First-principles data

With transition-state theory on rev-vdW-DF2//r²SCAN+rVV10, we obtain for the reaction C8H17S* + H* → OctSH at a full inhibitor layer of 1-octanethiol (bound by OctSH + OH* → C8H17S* + H2O; 4.5 per nm²) on OH-terminated amorphous Al₂O₃ (7.2 OH nm⁻²) (cell footprint 1.11 nm²) (remark: r2SCAN+rVV10 missed its lab check on layers' densities and losses; one patch of a glass that a learned potential made; the slab has a lower form) an Arrhenius activation energy for product desorption into the gas phase at 250 °C of 1.03 eV and a log10 of the desorption rate constant of the gaseous product in s⁻¹ at 250 °C of 10.6. Calculations on the surface reaction CH₃C(O)NCH_ads → CH₃C(O)NC_ads + H_ads on single-crystal Cu(111) with RPBE//rev-vdW-DF2 yield a forward barrier Ea,fwd, referenced to the adsorbed reactant of 0.65 eV. Calculations on gaseous Mo(CO)(N2)⁺ (cation of: carbonyl(dinitrogen)molybdenum) with ωB97M-V//ωB97X-D3(BJ) yield a lowest-energy spin multiplicity of 6. Calculations on the etch step (*Ge)Si(OH)3 + H2O(g) → *GeH + Si(OH)4(g) (H2O breaking the last Si-Ge back bond; once the site has reacted with 2 H2O) on hydrogen-passivated Si₀.₅Ge₀.₅(100)-2×1 surface with a single H bonded to every dimer atom (at the Si atom initially coordinated to three O at 1.63, 1.64 and 1.64 Å and one Ge at 2.39 Å, breaking the 2.39 Å bond, 1.22 nm² supercell) with RPBE//r²SCAN+rVV10 (remark: not checked against measurements; may include the relief of strain in an etched pit; one random arrangement of the alloy) yield a reaction energy from separated reactants to separated products of -1.37 eV, an energy of reaction from infinitely separated reactants to surface-bound products prior to desorption of -1.12 eV and an E_des of the gaseous product of -0.25 eV. With r²SCAN, we obtain for the recoil ejection of F from the surface of F-modified H-Si(111) (originally one H on each top Si, 2.6 F/nm² in place of H) (F recoil perpendicular to and away from the surface, outermost site, 1 F–Si surface bond, cell area 1.15 nm², 0 K) an initial length of the F–Si bond to the surface of 1.62 Å and a pre-kick Bader charge of the kicked F of -0.86 e. With r²SCAN+rVV10, we obtain for a neutral Ca atom on Ga's site in clean Ga-adatom GaN(0001)-(2×2) surface (cell cross-section 1.05 nm² parallel to the surface) (remark: includes a rearrangement of the surface; the polar slab has an unscreened field) a mean length of the Ca atom's bonds to the host (in the top atomic layer (a site that bears an adatom)) of 2.57 Å, a mean length of the Ca atom's bonds to the host (in the top atomic layer (a threefold site)) of 2.33 Å, a mean Ca–host bond length with Ca two atomic layers below the topmost layer of 2.26 Å and a mean length of the Ca atom's bonds to the host (in the fifth atomic layer) of 2.25 Å. With r²SCAN, we obtain for a Ga atom (bonded to 5 O; 3.64 Å from the defect) at interstitial H (charge +1; as a hydroxyl; nearest metals Ga at 2.3 Å, Ga at 2.5 Å, In at 3.2 Å, Ga at 3.4 Å and In at 3.5 Å) in amorphous phase of InGaZnO₄ (270 K/ps quench) (remark: such values missed their lab check; a learned potential made the glass; includes a lasting rearrangement of the glass) a C_Q(⁷¹Ga) of 9.3 MHz and a quadrupolar asymmetry parameter ηQ of 0.70. With HSE06-D3(BJ)//r²SCAN+rVV10, we obtain for the reaction In(CH3)3(g) → In(CH3)2* + CH3* (dissociative adsorption; In(CH3)2 goes to the P atom and CH3 to the In atom) at the two atoms of one dimer (bare In and bare P) on adsorbate-free InP(001) in the 2×4 mixed-dimer structure (cell cross-section 2.77 nm² parallel to the surface) (remark: not checked against measurements) a pre-reaction adsorption energy, negative when bound of -1.08 eV and a reaction energy relative to the separated reactants of -1.50 eV. With scalar-relativistic r²SCAN, we obtain for a two-atom system of uncharged Ti and Sn in free space (lowest-energy spin-unrestricted solution found) a net number of unpaired spins at a separation of 0.25 Å of 2, a net number of unpaired spins at a separation of 0.3 Å of 2, a net number of unpaired spins at a separation of 0.35 Å of 2, a net number of unpaired spins at a separation of 0.4 Å of 0.00, a net number of unpaired spins at a separation of 0.45 Å of 0.00 and a net number of unpaired spins at a separation of 0.5 Å of 2. Calculations on BH on Mo(321) with rev-vdW-DF2 yield a Bader net charge Q_ads of -0.75 e, a change in work function due to adsorption of one adsorbate per 1.11 nm² of 0.05 eV and a highest harmonic vibrational frequency of the adsorbate of 2041 1/cm. With ωB97M-V/SMD//B3LYP-D4 with 12 explicit outer waters, we obtain for the aqueous complexation reaction [In(H₂O)₆]³⁺ + H₂PO₂⁻ = [In(H₂PO₂)(H₂O)₅]²⁺ + H₂O (ligand, in any protonation state: hypophosphite) (remark: this method missed its lab check; the method's mean absolute error on like measurements is 1.8 log units) a log K for binding at 25 °C of 4.1 and a standard Gibbs energy of reaction (ΔrG°) at 25 °C of -23.5 kJ/mol. With B3LYP-D4/C-PCM with 12 explicit outer waters, we obtain for [Pd(NO₃)(OH)(H₂O)₂] dissolved in water (square planar, singlet, ligand bound by 1 O; ligand, in any protonation state: nitrate) an average distance between Pd and the ligand's coordinating O of 2.058 Å, a mean Pd–O(hydroxo) distance of 1.987 Å, an average palladium–water bond length of 2.058 Å, a hydrogen-bond number NHB (donor: solute, acceptor: outer waters) of 4 and a total number of HBs accepted from the outer solvating waters of 3. With r²SCAN, we obtain for a Ga atom (neighbours O at 1.86, 1.89, 1.95 and 2.11 Å; H at 1.70 Å; nearest metal Zn at 2.87 Å; 1.7 Å from the defect) at an O vacancy holding one H (charge -1; as H on metal; the missing O was bonded to 3 Ga and 1 Zn; nearest metals Ga at 2.0 Å, Ga at 2.2 Å, Ga at 2.4 Å, Zn at 2.4 Å and Ga at 3.0 Å) in amorphous In-Ga-Zn oxide (In:Ga:Zn = 1:3:2) (remark: not checked against measurements; a learned potential made the glass; it may ionize in a larger cell; metals trap two of the electrons, and in HSE06 such forms are almost never as stable as charge +1; includes a lasting rearrangement of the glass; without the cell's charged background, about 0.2 eV higher per unit of positive charge; with the core hole its sign may differ) an initial-state Ga 1s binding energy relative to the average for gallium in the defect-free film of 0.20 eV and a defect-induced initial-state shift in the Ga 1s binding energy of the same atom of 0.14 eV. With r²SCAN+rVV10, we obtain for the reaction Si-O + HF → Si-F + H-O of one molecule with one Si-O bond in Si₂₂C₂₂O₃₃H₆₆ supercell representing low-k OSG (SiCOH) with one terminal methyl per Si (at one 1.63 Å bond picked for a low product, with the attacked Si bonded to 3 O and 1 C, and the leaving O to 2 Si at an angle of 135° to the bond, with the molecule beside it, before it reacts) (remark: the glass is a bond-switching model) a leaving-group distance d(Si–O_lg) at the attacked Si of 1.66 Å, a r(Si_attacked–F_molecule) of 3.22 Å, a distance of the transferred hydrogen atom from the molecule's fluorine atom of 0.97 Å and a distance between the leaving-group oxygen and the transferring hydrogen of 1.53 Å. With rev-vdW-DF2, we obtain for 1,3-dimethylimidazol-2-ylidene adsorbed on Ru(0001), with a full layer of H in fcc hollows (molecular adsorption, coverage 0.99 nm⁻²) (remark: not checked against measurements; at best metastable, as a reacted form is lower in r2SCAN+rVV10) an adsorption energy (negative if bound) of -1.01 eV. Calculations on the aqueous oxidation of the Ge-Ge bond of Ge(GeH3)(SiH3)(OH)-GeH3 (a cluster model of SiGe) by HO2⁻ (concerted oxidation with 3 additional explicit waters, etchant concentration 1 mol L⁻¹) with LC-ωPBE-D3(BJ)/SMD//B3LYP-D4 (remark: this method missed its lab check) yield a relative Gibbs energy of the pre-reactive complex (25 °C, separated reactants as zero) of 10.8 kJ/mol, a Gibbs energy of the transition state relative to the separated reactants (2 Ge-O bonds form, Ge-Ge breaks, O-O breaks and H transfer, 25 °C) of 108.1 kJ/mol and a ΔG of the product complex vs. separated reactants (25 °C) of -344.6 kJ/mol. With ωB97M-V//ωB97X-D3(BJ), we obtain for gaseous ZnEt(SiMe3) (name: ethyl(trimethylsilyl)zinc) an RMS radius of the vertically ionized orbital of 2.4 Å. Calculations on the gas-phase reaction Ru(dmbd)(CO)2 + cyclo[NHSiH2NHSiH2] → RuH(cyclo[NSiH2NHSiH2])(dmbd)(CO)2 (second reactant: a molecular model of a silazane ring of two Si; surface modeled: silicon nitride; dmbd: 2,3-dimethylbutadiene) with transition-state theory with Eckart tunneling on r²SCAN-D4//ωB97X-D3(BJ) (remark: not checked against measurements; the pair has a much lower bound form, so the molecule may stay on the site instead; a structure keeps a stray imaginary mode; part of the path wasn't followed, so the barrier may be higher) yield a log10 rate constant (cm3 molecule-1 s-1, 100 °C, high-P limit) of -23.5, a log10 rate constant (cm3 molecule-1 s-1, 200 °C, high-P limit) of -21.8, a log10 rate constant (cm3 molecule-1 s-1, 300 °C, high-P limit) of -20.7 and a log10 rate constant (cm3 molecule-1 s-1, 400 °C, high-P limit) of -19.9. Calculations on a surface N atom (bonded to 2 H and Al, and to B of the adsorbate; donating 3 H bonds to N; 0.2 Å above the adsorbate-free surface's top heavy atom) beside intact adsorbed BCl3 on NH₂/NH₃-terminated AlN(0001) (3:1, one adsorbate on each top Al atom) (adsorbed at an areal density of 1.00/nm²) with r²SCAN ΔSCF on r²SCAN+rVV10 geometries (remark: its lab check passed, but had no case like this; the slab has an unscreened polarization field) yield a N 1s XPS shift due to final-state effects, measured from the substrate's own peak of 0.65 eV. Calculations on wurtzite ZnO doped with 25% Be on the cation sites ((0001) film, in-plane biaxial strain +1%, a single quasi-random Zn₃₆Be₁₂O₄₈ configuration) with PBEsol (remark: not checked against measurements) yield a static relative permittivity εr normal to c at constant strain of 9.56 and a static dielectric tensor component ε33 at fixed strain of 10.58. Calculations on the gas-phase dissociative ionization e⁻ + Mo(vinyl)F5 → MoF5⁺ + C2H3 + 2 e⁻ with ωB97M-V//ωB97X-D3(BJ) (remark: not checked against measurements) yield a thermochemical threshold at 0 K of 11.51 eV. With rev-vdW-DF2//r²SCAN+rVV10, we obtain for the reaction Zn(CH3)2(g) + H* → ZnCH3* + CH4(g) (exchange with a surface group; the molecule's C atom bonds to the surface group's H atom, and the rest of the molecule stays on the surface) at a surface P atom on H-capped In₀.₅Ga₀.₅P(001)-2×2 (one H per dimer, 1.28 nm² cell) (remark: not checked against measurements; one random arrangement of the alloy) a pre-reaction adsorption energy, negative when bound of -0.45 eV, a reaction energy from separated reactants to separated products of -1.11 eV, an E_rxn with the gaseous product still adsorbed, relative to the separated reactants of -1.17 eV and a ΔE_des of the gaseous product of 0.06 eV. With HSE06, we obtain for self-trapped holes (a peroxide at charge +2) in amorphous In-Zn oxide (In:Zn = 1:3) (remark: a learned potential made the glass; not checked against measurements, and a related check on crystals missed) a standard deviation σ of the defect transition level between charge states +2 and 0, over sites at the VB top of 0.25 eV and a std. dev. over VBM sites of the (+2/0) CTL above the VBM of 0.21 eV. With HSE06 + Boltzmann transport with a constant mean free path, we obtain for CuSe₂ (Pnnm, orthorhombic) (r2SCAN-relaxed structure, c < a < b) (remark: not checked against measurements) a transverse orbital magnetoresistance ratio averaged over three axes for field times mean free path of 100 T nm of 0.33 %, a transverse orbital magnetoresistance ratio averaged over three axes for field times mean free path of 1000 T nm of 12 %, an orbital LMR at B × MFP = 100 T nm (mean of three axes) of 0.23 % and an orbital LMR at B × MFP = 1000 T nm (mean of three axes) of 7.1 %. With r²SCAN, we obtain for Si₂Ti (Fddd, orthorhombic) (C54 phase, b < a < c, uniaxial tension along [101], all other stress components relaxed) an interatomic distance for the most elongated Si–Si neighbor pair under 12.5% tensile strain of 2.710 Å, an interatomic distance for the most elongated Si–Si neighbor pair under 15% tensile strain of 2.810 Å, an interatomic distance for the most elongated Si–Si neighbor pair under 15.7% tensile strain of 2.837 Å, an interatomic distance for the most elongated Si–Si neighbor pair under 16.2% tensile strain of 2.862 Å, an interatomic distance for the most elongated Si–Si neighbor pair under 16.9% tensile strain of 2.894 Å and an interatomic distance for the most elongated Si–Si neighbor pair under 17.5% tensile strain of 2.929 Å. With scalar-relativistic r²SCAN, we obtain for a two-atom system of uncharged Mg and Au in free space (b = 0 trajectory on the lowest electronic state found, as a function of relative translational energy) (remark: not checked against measurements) a classical turning point at 1000 eV of 0.556 Å and a classical turning point at 3000 eV of 0.3851 Å. Calculations on indium at the carbon position (InC) in 4H-CSi (Wyckoff 2b site, 4-fold coordinated by Si, mean neighbour distance 1.88 Å) with r²SCAN with HSE06 band edges (remark: an unsure finite-size correction; the host's gap may be too narrow; this method missed its lab check) yield a charge-state transition level (3+/2+) referenced to the VBM of 0.57 eV and a charge-state transition level (3+/2+) under the CBM of 2.57 eV. Calculations on the aqueous conversion of [RuF2(H2O)4]²⁺ (octahedral, triplet) to [RuF2(H2O)4]²⁺ (octahedral, singlet) with ωB97M-V/SMD//B3LYP-D4 with no outer waters (remark: not checked against measurements) yield a standard ΔG at 25 °C of 91.9 kJ/mol. With harmonic transition-state theory on r²SCAN+rVV10//rev-vdW-DF2, we obtain for the elementary step cyclo[CH(SiI)CHCHCHCH]* → cyclo[CH(Si)CHCHCHCH]* + I* on ScSi(010) (Sc/Si termination, lattice parameters c < a < b) (remark: the same calculation in rev-vdW-DF2 missed its lab check on barriers; the path may rise further; a lower path, on which other bonds change too, may exist; the barrier may be far too high, as the path may not begin at the reactant's lowest pose; only an estimate, as no saddle converged) a decadic logarithm of the forward rate coefficient in s⁻¹ at 200 °C of 2.6, a decadic logarithm of the forward rate coefficient in s⁻¹ at 300 °C of 4.2 and a decadic logarithm of the forward rate coefficient in s⁻¹ at 400 °C of 5.3. Calculations on LuNi₂Si₂ (I4/mmm, tetragonal) (J ∥ [11̄1] on (110), single crystal, Fuchs-Sondheimer-type diffuse surfaces with p = 0) with r²SCAN + a Boltzmann size-effect model (remark: not checked against measurements; its bulk resistivity comes from a calculation that missed its lab check) yield a ρ(295 K) of a square wire, w = h = 5 nm of 29.2 μΩ-cm, a ρ(295 K) of a square wire, w = h = 10 nm of 21.3 μΩ-cm and a ρ(295 K) of a square wire, w = h = 20 nm of 17.4 μΩ-cm. Calculations on an O atom (bonded to 2 In and 1 Ga; 2.96 Å from the defect) at interstitial H (charge -1; as a hydroxyl; nearest metals In at 2.5 Å, In at 2.6 Å, In at 2.6 Å, Ga at 2.9 Å and In at 3.0 Å) in a-InGaZnO (In:Ga:Zn = 1:2:1) with r²SCAN (remark: not checked against measurements; a learned potential made the glass; it may ionize in a larger cell; metals trap two of the electrons, and in HSE06 such forms are almost never as stable as charge +1; includes a lasting rearrangement of the glass; without the cell's charged background, about 0.2 eV higher per unit of positive charge; with the core hole its sign may differ) yield an initial-state O 1s binding energy relative to the average for oxygen in the defect-free film of -0.56 eV and a defect-induced initial-state shift in the O 1s binding energy of the same atom of -0.19 eV. With PBEsol ΔSCF on r²SCAN+rVV10 geometries, we obtain for an N atom (bonded to 2 C and Hf; one of 2 alike) of intact adsorbed Hf(NMe2)4 on Ir(111) with a quarter monolayer of O adsorbed at fcc hollows in a (2×2) pattern (adsorbed at an areal density of 0.98/nm²) (remark: not checked against measurements) a ΔBE(N 1s) vs. N bonded to 2 C and Hf in Hf(NMe2)4(g) after adding Φ of the adsorbate-free surface of 0.22 eV.